Computed values

## TbNi4P2 (space group P42/mnm)
r²SCAN results
density: 8.48 g/cm³
energy above competing phases: 12 meV/atom
states at Fermi level: 0.71 per eV per atom

## Sc4TiTaMo4C10 (space group P-3m1)
r²SCAN results
formation energy: -0.6 eV per atom